Calculated properties

With SevenNet-l3i5 (machine-learned potential), we obtain for Mg$_{2}$TiGeO$_{6}$ (R3, no. 146) a Voigt–Reuss–Hill shear modulus of 79.65 GPa, a VRH Young's modulus of 205.8 GPa, a maximum phonon frequency at Γ (simulation cell) of 676.2 cm⁻¹, an energy relative to the composition-weighted average of MgTiO$_{3}$ and MgGeO$_{3}$ in their R$\bar{3}$ forms of 27.37 meV atom⁻¹, a Voigt-Reuss-Hill Poisson ratio ν$_{VRH}$ of 0.292 and a speed of sound (longitudinal, polycrystalline) of 7.976 km s⁻¹.
With PBE, we obtain for CoNi$_{2}$Si$_{6}$ (Immm, no. 71) an average DOS within approximately ±0.2 eV of the Fermi level of 0.166 states/eV per atom.
Calculations on the (100) surface plane of Pb$_{4}$SnSe$_{5}$ (I4/mmm, no. 139) (film thickness 8.5 Å) with LDA yield an ionization potential (IP) of 4.66 eV.
Calculations on the (100) surface plane of YMnSi (P4/nmm, no. 129) (film thickness 3.9 Å) with PBEsol yield a surface formation energy of 1.80 J m⁻².